Simulation summary

crystal  system  method  remark  result
In-Ga-Zn oxide (amorphous, 1:3:6 metal atomic ratio)  Zn atom (neighbours O at 1.92, 1.96, 1.97 and 1.98 Å; nearest metal Zn at 2.97 Å; 4.26 Å from the defect) at interstitial H (charge 0; as H on metal; nearest metals Ga at 1.8 Å, Ga at 2.5 Å, Zn at 2.7 Å, Zn at 3.1 Å and Zn at 3.3 Å)  DFT (r2SCAN)  a learned potential made the glass; this form is never the stable one in HSE06  integrated s spin density within the atom's PAW sphere -0.002 electrons; on-site p spin magnetisation within the PAW radius 0.004 electrons; l = 2 spin population in the atom's PAW augmentation sphere 0.019 electrons
a-InGaZnO<sub>4</sub> at a low density of 5.53 g/cm³  In atom (neighbours O at 2.07, 2.08, 2.14, 2.17, 2.28 and 2.35 Å; nearest metal Zn at 2.90 Å; 3.81 Å from the defect) at interstitial H (charge 0; as H on metal; nearest metals Zn at 1.8 Å, In at 2.2 Å, In at 3.0 Å, Zn at 3.1 Å and Zn at 3.3 Å)  LAK on r²SCAN geometries  a learned potential made the glass; the structure isn't a minimum in HSE06; this form is never the stable one in HSE06  integrated s spin density within the atom's PAW sphere -0.002 electrons; on-site p spin magnetisation within the PAW radius -0.002 electrons; l = 2 spin population in the atom's PAW augmentation sphere 0.001 electrons
amorphous In-Ga-Zn oxide (In:Ga:Zn = 1:3:2)  O atom (neighbours Zn at 1.90 Å (which has 4 O), Zn at 1.90 Å (5 O), Zn at 1.98 Å (4 O), Ga at 2.26 Å (5 O); 3.98 Å from the defect) with the most spin in its sphere at interstitial H (charge 0; as H on metal; nearest metals Zn at 1.6 Å, In at 2.2 Å, Ga at 2.5 Å, Ga at 3.1 Å and Ga at 3.2 Å)  DFT (r2SCAN)  a learned potential made the glass; the structure isn't a minimum in HSE06; this form is never the stable one in HSE06  integrated s spin density within the atom's PAW sphere 0.003 electrons; on-site p spin magnetisation within the PAW radius 0.159 electrons
In-Ga-Zn oxide (amorphous, 1:1:2 metal atomic ratio)  In atom (neighbours O at 2.16, 2.19, 2.21, 2.21, 2.25 and 2.31 Å; nearest metal Zn at 3.04 Å; 4.95 Å from the defect) at an O vacancy holding one H (charge 0; as H on metal; the missing O was bonded to 1 In and 3 Zn; nearest metals Zn at 1.7 Å, In at 1.9 Å, Zn at 2.1 Å, Zn at 2.6 Å and Zn at 3.5 Å)  HSE06 on r²SCAN geometries  a learned potential made the glass; it may ionize in a larger cell; this form is never the stable one in HSE06  integrated s spin density within the atom's PAW sphere 0.005 electrons; on-site p spin magnetisation within the PAW radius 0.002 electrons; l = 2 spin population in the atom's PAW augmentation sphere 0.001 electrons
amorphous In-Ga oxide (In:Ga = 1:5)  In atom (neighbours O at 2.12, 2.14, 2.17, 2.24 and 2.45 Å; nearest metal Ga at 3.09 Å; 2.21 Å from the defect) with the most spin in its sphere at an O vacancy (charge +1; the missing O was bonded to 2 In and 2 Ga; nearest metals Ga at 2.1 Å, In at 2.2 Å, In at 2.2 Å, Ga at 2.6 Å and Ga at 3.1 Å)  LAK on r²SCAN geometries  a learned potential made the glass; this form is never the stable one in HSE06  integrated s spin density within the atom's PAW sphere 0.066 electrons; on-site p spin magnetisation within the PAW radius 0.037 electrons; l = 2 spin population in the atom's PAW augmentation sphere 0.006 electrons
amorphous Ga<sub>2</sub>O<sub>3</sub> (a-Ga<sub>2</sub>O<sub>3</sub>)  Ga atom (neighbours O at 1.88, 1.91, 1.93 and 2.09 Å; H at 1.69 Å; nearest metal Ga at 2.84 Å; 1.69 Å from the defect) at an O vacancy holding one H (charge 0; as H on metal; the missing O was bonded to 3 Ga; nearest metals Ga at 1.6 Å, Ga at 1.8 Å, Ga at 2.0 Å, Ga at 3.2 Å and Ga at 3.4 Å)  LAK on r²SCAN geometries  a learned potential made the glass; this form is never the stable one in HSE06  integrated s spin density within the atom's PAW sphere 0.052 electrons; on-site p spin magnetisation within the PAW radius 0.051 electrons; l = 2 spin population in the atom's PAW augmentation sphere 0.009 electrons
amorphous ternary oxide containing gallium and zinc in a mole ratio of 5 to 1  Ga atom (neighbours O at 1.84, 1.84 and 1.94 Å; nearest metal Ga at 3.01 Å; 1.75 Å from the defect) with the most spin in its sphere at an O vacancy (charge +1; the missing O was bonded to 3 Ga; nearest metals Ga at 1.8 Å, Ga at 1.9 Å, Ga at 2.9 Å, Zn at 3.7 Å and Ga at 3.7 Å)  LAK on r²SCAN geometries  a learned potential made the glass; this form is never the stable one in HSE06  integrated s spin density within the atom's PAW sphere 0.160 electrons; on-site p spin magnetisation within the PAW radius 0.122 electrons; l = 2 spin population in the atom's PAW augmentation sphere -0.004 electrons
amorphous In-Zn oxide (In:Zn = 1:2)  In atom (neighbours O at 2.08, 2.12, 2.18 and 2.27 Å; nearest metal Zn at 2.93 Å; 2.02 Å from the defect) with the most spin in its sphere at an O vacancy (charge +1; the missing O was bonded to 1 In and 2 Zn; nearest metals Zn at 1.9 Å, In at 2.0 Å, Zn at 2.9 Å, Zn at 3.3 Å and Zn at 3.4 Å)  HSE06 on r²SCAN geometries  a learned potential made the glass; it may ionize in a larger cell; this form is never the stable one in HSE06  integrated s spin density within the atom's PAW sphere 0.099 electrons; on-site p spin magnetisation within the PAW radius 0.048 electrons; l = 2 spin population in the atom's PAW augmentation sphere 0.013 electrons
amorphous In-Ga-Zn oxide (In:Ga:Zn = 5:1:6)  In atom (neighbours O at 2.10, 2.11, 2.18, 2.19 and 2.26 Å; nearest metal Ga at 3.17 Å; 5.65 Å from the defect) at an O vacancy (charge +1; the missing O was bonded to 1 In and 3 Zn; nearest metals In at 2.0 Å, Zn at 2.4 Å, Zn at 2.5 Å, Zn at 2.7 Å and Zn at 3.7 Å)  DFT (r2SCAN)  a learned potential made the glass; this form is never the stable one in HSE06  integrated s spin density within the atom's PAW sphere 0.004 electrons; on-site p spin magnetisation within the PAW radius 0.002 electrons; l = 2 spin population in the atom's PAW augmentation sphere 0.001 electrons
amorphous ternary oxide containing gallium and zinc in a mole ratio of 1 to 2  O atom (neighbours Ga at 1.86 Å (which has 5 O), Zn at 1.91 Å (4 O), Zn at 1.94 Å (4 O); 2.46 Å from the defect) at interstitial H (charge 0; as H on metal; nearest metals Zn at 1.8 Å, Zn at 1.8 Å, Zn at 2.0 Å, Zn at 2.6 Å and Ga at 2.8 Å)  LAK on r²SCAN geometries  a learned potential made the glass; the structure isn't a minimum in HSE06; this form is never the stable one in HSE06  integrated s spin density within the atom's PAW sphere 0.002 electrons; on-site p spin magnetisation within the PAW radius 0.071 electrons
amorphous In-Ga-Zn oxide (In:Ga:Zn = 10:1:1)  In atom (neighbours O at 1.97, 2.09, 2.10, 2.23 and 2.33 Å; nearest metal In at 3.13 Å; 2.97 Å from the defect) at interstitial H (charge 0; as H on metal; nearest metals Zn at 1.8 Å, In at 2.4 Å, Ga at 2.7 Å, In at 3.0 Å and Ga at 3.1 Å)  LAK on r²SCAN geometries  a learned potential made the glass; this form is never the stable one in HSE06  integrated s spin density within the atom's PAW sphere -0.001 electrons; on-site p spin magnetisation within the PAW radius -0.002 electrons; l = 2 spin population in the atom's PAW augmentation sphere -0.001 electrons
amorphous In-Zn oxide (In:Zn = 1:1)  O atom (neighbours Zn at 1.94 Å (which has 4 O), Zn at 1.96 Å (4 O), Zn at 2.04 Å (4 O), Zn at 2.05 Å (4 O); H at 2.23 Å; 2.23 Å from the defect) at interstitial H (charge 0; as H on metal; nearest metals Zn at 1.7 Å, In at 2.1 Å, Zn at 2.4 Å, Zn at 2.9 Å and In at 3.0 Å)  DFT (r2SCAN)  a learned potential made the glass; the structure isn't a minimum in HSE06; this form is never the stable one in HSE06  integrated s spin density within the atom's PAW sphere 0.006 electrons; on-site p spin magnetisation within the PAW radius 0.117 electrons
amorphous ternary oxide containing gallium and zinc in a mole ratio of 1 to 5  O atom (neighbours Zn at 1.89 Å (which has 2 O), Zn at 1.97 Å (4 O), Zn at 2.00 Å (4 O), Zn at 2.12 Å (4 O); 3.31 Å from the defect) at an O vacancy (charge +1; the missing O was bonded to 4 Zn; nearest metals Zn at 1.7 Å, Zn at 1.9 Å, Zn at 2.1 Å, Zn at 2.5 Å and Zn at 3.4 Å)  HSE06 on r²SCAN geometries  a learned potential made the glass; this form is never the stable one in HSE06  integrated s spin density within the atom's PAW sphere 0.005 electrons; on-site p spin magnetisation within the PAW radius 0.069 electrons
amorphous ternary oxide containing gallium and zinc in a mole ratio of 1 to 1  Zn atom (neighbours O at 1.97, 2.00, 2.09, 2.10 and 2.12 Å; nearest metal Ga at 2.88 Å; 4.78 Å from the defect) at an O vacancy (charge +1; the missing O was bonded to 2 Ga and 1 Zn; nearest metals Ga at 1.9 Å, Zn at 2.2 Å, Ga at 2.9 Å, Ga at 3.0 Å and Ga at 3.6 Å)  LAK on r²SCAN geometries  a learned potential made the glass; this form is never the stable one in HSE06  integrated s spin density within the atom's PAW sphere 0.002 electrons; on-site p spin magnetisation within the PAW radius 0.002 electrons; l = 2 spin population in the atom's PAW augmentation sphere 0.008 electrons
In-Ga-Zn oxide (amorphous, 5:1:3 metal atomic ratio)  In atom (neighbours O at 2.05, 2.06, 2.18, 2.18 and 2.21 Å; nearest metal In at 2.98 Å; 5.21 Å from the defect) at an O vacancy (charge +1; the missing O was bonded to 2 In and 2 Zn; nearest metals Zn at 1.7 Å, In at 2.1 Å, In at 2.2 Å, Zn at 2.9 Å and Zn at 3.4 Å)  LAK on r²SCAN geometries  a learned potential made the glass; the structure isn't a minimum in HSE06; it may ionize in a larger cell; this form is never the stable one in HSE06  integrated s spin density within the atom's PAW sphere 0.004 electrons; on-site p spin magnetisation within the PAW radius 0.003 electrons; l = 2 spin population in the atom's PAW augmentation sphere 0.001 electrons
In-Ga-Zn oxide (amorphous, 2:3:1 metal atomic ratio)  Zn atom (neighbours O at 1.99, 2.01, 2.03 and 2.18 Å; nearest metal Ga at 3.15 Å; 2.03 Å from the defect) at an O vacancy (charge +1; the missing O was bonded to 2 Ga and 1 Zn; nearest metals Ga at 1.8 Å, Zn at 2.0 Å, In at 2.5 Å, Ga at 3.0 Å and Zn at 3.2 Å)  HSE06 on r²SCAN geometries  a learned potential made the glass; it may ionize in a larger cell; this form is never the stable one in HSE06  integrated s spin density within the atom's PAW sphere 0.017 electrons; on-site p spin magnetisation within the PAW radius 0.015 electrons; l = 2 spin population in the atom's PAW augmentation sphere 0.006 electrons
amorphous ternary oxide containing gallium and zinc in a mole ratio of 2 to 1  Ga atom (neighbours O at 1.85, 1.87, 1.92 and 1.97 Å; nearest metal Ga at 2.92 Å; 2.21 Å from the defect) at an O vacancy (charge +1; the missing O was bonded to 3 Ga; nearest metals Ga at 1.6 Å, Ga at 1.9 Å, Ga at 2.2 Å, Zn at 3.4 Å and Ga at 3.5 Å)  HSE06 on r²SCAN geometries  a learned potential made the glass; this form is never the stable one in HSE06  integrated s spin density within the atom's PAW sphere 0.001 electrons; on-site p spin magnetisation within the PAW radius 0.008 electrons; l = 2 spin population in the atom's PAW augmentation sphere 0.005 electrons
In-Ga-Zn oxide (amorphous, 4:2:3 metal atomic ratio)  O atom (neighbours Ga at 1.81 Å (which has 3 O), In at 2.05 Å (6 O), In at 2.11 Å (5 O); 2.64 Å from the defect) at an O vacancy (charge +1; the missing O was bonded to 1 In, 1 Ga and 1 Zn; nearest metals Ga at 1.7 Å, Zn at 1.9 Å, In at 2.1 Å, In at 3.2 Å and Ga at 3.3 Å)  DFT (r2SCAN)  a learned potential made the glass; this form is never the stable one in HSE06  integrated s spin density within the atom's PAW sphere 0.005 electrons; on-site p spin magnetisation within the PAW radius 0.071 electrons
amorphous ternary oxide containing indium and gallium in a mole ratio of 2 to 1  O atom (neighbours Ga at 1.86 Å (which has 5 O), Ga at 1.89 Å (6 O), In at 2.12 Å (5 O); 3.18 Å from the defect) at an O vacancy (charge +1; the missing O was bonded to 1 In and 2 Ga; nearest metals Ga at 2.0 Å, In at 2.1 Å, Ga at 2.6 Å, Ga at 2.9 Å and In at 3.6 Å)  DFT (r2SCAN)  a learned potential made the glass; the structure isn't a minimum in HSE06; it may ionize in a larger cell; this form is never the stable one in HSE06  integrated s spin density within the atom's PAW sphere 0.007 electrons; on-site p spin magnetisation within the PAW radius 0.041 electrons
In-Ga-Zn oxide (amorphous, 1:2:1 metal atomic ratio)  In atom (neighbours O at 2.09, 2.18, 2.20, 2.22 and 2.23 Å; nearest metal Ga at 3.26 Å; 2.3 Å from the defect) at an O vacancy (charge +1; the missing O was bonded to 2 In and 1 Ga; nearest metals Ga at 1.9 Å, In at 2.2 Å, In at 2.3 Å, Zn at 2.9 Å and In at 3.7 Å)  DFT (r2SCAN)  a learned potential made the glass; this form is never the stable one in HSE06  integrated s spin density within the atom's PAW sphere 0.006 electrons; on-site p spin magnetisation within the PAW radius 0.006 electrons; l = 2 spin population in the atom's PAW augmentation sphere 0.004 electrons